{"compound": "a 4-layer stack of BN in Ab Ca Bc Cb stacking", "system": "sites lettered from the bottom, anions in capitals", "method": "optB86b-vdW", "remark": "not checked against measurements", "a (constrained to the monolayer lattice constant aML) [Å]": 2.510, "Eb per interface [meV/Å²]": 25.28, "potential step (top vacuum minus bottom vacuum) [mV]": -289.2, "out-of-plane dipole moment per unit area P_2D (positive upward) [pC/m]": -2.561}
{"compound": "R-stacked bilayer WSe₂ sliding from the AbA BcB to the AbA CaC configuration", "system": "at -2% biaxial strain, sites lettered from the bottom, anions in capitals", "method": "r²SCAN+rVV10", "remark": "not checked against measurements", "strained lattice constant a (fixed at the isolated layer's value at this strain) [Å]": 3.237, "change in the electrostatic potential rise from the vacuum below to the vacuum above [mV]": 81.1, "2D ferroelectric polarization (half the magnitude of the out-of-plane dipole change per area on switching) [pC/m]": 0.359, "interlayer binding energy [meV/Å²]": 21.83, "sliding barrier ΔE [meV per unit cell]": 13.20, "area-normalised energy barrier to interlayer sliding [meV/Å²]": 1.454}
{"compound": "5-layer stack of MoS2 in AbA BaB CbC BcB CbC stacking", "system": "sites lettered from the bottom, anions in capitals", "method": "rev-vdW-DF2", "remark": "not checked against measurements", "a (constrained to the monolayer lattice constant aML) [Å]": 3.163, "Eb per interface [meV/Å²]": 22.74, "potential step (top vacuum minus bottom vacuum) [mV]": 63.3, "out-of-plane dipole moment per unit area P_2D (positive upward) [pC/m]": 0.560}
{"compound": "5-layer-thick WS₂ nanosheet stacked in the order AbA, BaB, AbA, BaB, AbA", "system": "sites lettered from the bottom, anions in capitals", "method": "rev-vdW-DF2", "remark": "not checked against measurements", "a (constrained to the monolayer lattice constant aML) [Å]": 3.170, "Eb per interface [meV/Å²]": 22.87, "potential step (top vacuum minus bottom vacuum) [mV]": 0.0, "out-of-plane dipole moment per unit area P_2D (positive upward) [pC/m]": 0.000}